Calculated properties

Calculations on Sc2BiO in P4/nmm with r²SCAN, from the optical spectrum yield an intraband plasma energy ħω_p of 3.26 eV. With r²SCAN, we obtain for hafnium pyrovanadate in Pa-3 a calculated density of 3.73 g/cm^3, an energy relative to competing phases of -41 meV atom⁻¹ and a cohesive energy of 6.48 eV per atom. With r²SCAN with the gap of HSE06, with independent particles, we obtain for ordered Ge0.5Si0.5O2 in P3_121 an extinction coefficient k of the film at 193 nm of 0.00 and a film RI at 193 nm of 1.77. Calculations on CuBSeS in Cc with HSE yield a calculated energy gap of 2.36 eV. With DD-RSH-CAM with spin-orbit coupling, we obtain for BaTiTeO6 in P312 a calculated energy gap of 6.01 eV. Calculations on alpha-Ga2O3 in R-3c (gap: G0W0, wavelength: 193, thickness: 500) with r²SCAN with independent particles and G0W0's gap, where absorption reaches 1 per μm (remark: by direct transitions alone, 0.27 eV above the indirect gap) yield a photon energy at α = 1 × 10⁴ cm⁻¹ of 5.49 eV. With r²SCAN, we obtain for TaRu3(221) surface in Pm-3m a surface energy σ of 2.78 J m⁻². With r²SCAN, we obtain for Zr6RhBi2 in P-62m a bulk modulus K of 115 GPa.